Calculated properties

Compound; Symmetry; System; Theory; Remark; Surface energy per unit area [J/m2]
Bi2NaNbO6; P2_1/c, No. 14; (010) facet, slab thickness = 6.0 Å; GAM; doubtful: it includes the strain energy of another functional's geometry; 0.32
CrTi2; I4/mmm, No. 139; (101) facet, slab thickness = 11.6 Å; r2SCAN+rVV10; -; 2.74
Cl2Cs2F2Pb; I4/mmm, No. 139; (100) facet, slab thickness = 7.3 Å; PET-MAD-S 1.6 (machine-learned potential); -; 0.25
Ga2Ir; P-62m, No. 189; (10-10) facet, slab thickness = 18.4 Å; HSE06; doubtful: it includes the strain energy of another functional's geometry; 1.49
N6ScY2Zr3; C2/m, No. 12; (010) facet, slab thickness = 9.8 Å; r2SCAN+SOC; doubtful: it includes the strain energy of another functional's geometry; 2.54
C2MgSSc4; P-6m2, No. 187; (11-20) facet, slab thickness = 8.4 Å; r2SCAN; -; 1.55
CuS2Y; Pnma, No. 62; (100) facet, slab thickness = 19.9 Å; PET-OMAD-S (machine-learned potential); -; 0.55
AlRbS2; Ama2, No. 40; (110) facet, slab thickness = 10.5 Å; HSE06; -; 0.53
PbGe2F6; C2/m; (010) surface, 6.9 Å film; LDA; doubtful: it includes the strain energy of another functional's geometry; 0.10
ordered Mg0.2Cd0.8O; I4/mmm, No. 139; (110) facet, slab thickness = 9.3 Å; LDA; doubtful: it includes the strain energy of another functional's geometry; 0.98
Ir2PdTi3; P4/mmm, No. 123; (110) facet, slab thickness = 8.1 Å; r2SCAN; -; 2.06
NbSbSi; P4/nmm, No. 129; (100) facet, slab thickness = 5.4 Å; LDA; doubtful: it includes the strain energy of another functional's geometry; 1.99
AlAu2Ca2; C2/c, No. 15; (100) facet, slab thickness = 14.8 Å; r2SCAN-L; doubtful: it includes the strain energy of another functional's geometry; 0.64
Pd5ScZn4; P4/mmm, No. 123; (110) facet, slab thickness = 9.0 Å; PET-OMAD-S (machine-learned potential); -; 1.16
Hf3IrRu2; P4/mmm, No. 123; (110) facet, slab thickness = 9.2 Å; HSEsol; doubtful: it includes the strain energy of another functional's geometry; 2.24
Pd4Ti3; I4/mmm, No. 139; (101) facet, slab thickness = 9.6 Å; HSE06; doubtful: it includes the strain energy of another functional's geometry; 1.92
SrNiTeO6; P312; (11-20) surface, 5.0 Å film; SevenNet-0 (machine-learned potential); -; 0.78
ordered In0.75Ga0.25As; P3m1, No. 156; (11-20) facet, slab thickness = 4.2 Å; PBEsol; -; 0.43
BaTiO3; C2/m; (001) surface, 18.1 Å film; PBEsol+U; doubtful: it includes the strain energy of another functional's geometry; 0.73
Sn4Ti6Y; R-3m, No. 166; (10-11) facet, slab thickness = 9.6 Å; r2SCAN; -; 1.64
Au4HfSc; C2/m, No. 12; (010) facet, slab thickness = 8.8 Å; r2SCAN+SOC; doubtful: it includes the strain energy of another functional's geometry; 1.96
V3W; Fm-3m, No. 225; (110) facet, slab thickness = 6.4 Å; PBEsol; -; 2.99
MnN2Ni; I-42d, No. 122; (110) facet, slab thickness = 6.0 Å; HSEsol; doubtful: it includes the strain energy of another functional's geometry; 1.34
MgPSn; P4/nmm, No. 129; (100) facet, slab thickness = 13.1 Å; HSE06; doubtful: it includes the strain energy of another functional's geometry; 0.47
Fe4NiPt3; P4/mmm, No. 123; (110) facet, slab thickness = 3.8 Å; HSE06; doubtful: it includes the strain energy of another functional's geometry; 2.03
Ga2Pd7Sc; I4/mmm, No. 139; (100) facet, slab thickness = 4.0 Å; r2SCAN; -; 1.58
AlCu2Ni; I4/mmm, No. 139; (100) facet, slab thickness = 7.0 Å; PET-OMAD-S (machine-learned potential); -; 2.05
MgRb2Se4Zn2; C2/m, No. 12; (010) facet, slab thickness = 8.0 Å; HSE06; -; 0.42
CuMoTi2; P4/mmm, No. 123; (110) facet, slab thickness = 6.7 Å; HSE06; doubtful: it includes the strain energy of another functional's geometry; 2.23
InSb2Zn2; P-3m1, No. 164; (11-20) facet, slab thickness = 8.6 Å; SevenNet-0 (machine-learned potential); -; 0.26
In2Te; C2/m, No. 12; (100) facet, slab thickness = 12.9 Å; MACE-MPA-0 (machine-learned potential); doubtful; 0.26
LaMg2Zn4; I4/mmm, No. 139; (100) facet, slab thickness = 6.9 Å; SevenNet-l3i5 (machine-learned potential); -; 0.74